We ran r²SCAN+rVV10 on interstitial K in Bi3SbTe6 [R-3m] (an ordered alloy) and found that its K–Te nearest-neighbour bond length for charge +1 is 3.12 Å.